Q: What does DFT-HSE06 give for a neutral palladium monovacancy (12-fold site) in tetragonal La₂Pd₅Ge₂ (space group P4/mmm, tetragonal) (calculated in a cell of 36 atoms)?
A: The electronic DOS in a window of about ±0.4 eV centered on the Fermi energy is 0.371 states/eV per atom.

Q: What does DFT (LDA) give for a substitutional germanium impurity at the phosphorus site (next to 2 Ga and 2 In) in monoclinic In₃Ga₂P₂As₃ (space group Cm, monoclinic) (1 in every 6 substituted)?
A: The calculated energy gap between occupied and unoccupied states is 0.000 eV.

Task: estimate the DFT-r2SCAN result for a substitutional nitrogen impurity at the carbon site (3-fold site) in monoclinic Y₂Cr₂C₃ (space group C2/m, monoclinic) (1 in every 12 substituted).
Answer: electronic DOS in a window of about ±0.4 eV centered on the Fermi energy 0.578 states/eV per atom

Q: What does mBEEF give for a substitutional bismuth impurity at the cobalt site in hexagonal TiCoSi (space group P6̄2m, hexagonal) (1 in every 9 substituted)?
A: The electronic DOS in a window of about ±0.4 eV centered on the Fermi energy is 0.630 states/eV per atom.

Q: What does PBEsol+DMFT give for tetragonal YFe₂Ge₂ (space group I4/mmm, tetragonal)?
A: The maximum dynamically screened moment of a d shell in the paramagnetic state is 0.637 Bohr magnetons, the largest instantaneous d-shell moment m_inst is 1.841 Bohr magnetons and the mass enhancement m*/m is 1.709.

Task: estimate the DFT-HSE06 result for a monoclinic AgCu₄(001) slab (space group C2/m, monoclinic) (film thickness 4.1 Å).
Answer: electronic DOS in a window of about ±0.2 eV centered on the Fermi energy 0.234 states/eV per atom

Task: estimate the DFT-r2SCAN result for a B20 PtAl(001) slab (film thickness 4.9 Å).
Answer: vacuum work function 4.78 eV

Q: What does r²SCAN+SOC give for cubic TiAuZn₂ (space group F4̄3m, cubic) (remark: doubtful: it includes the strain energy of another functional's geometry)?
A: The formation energy per atom is -0.30 eV/atom.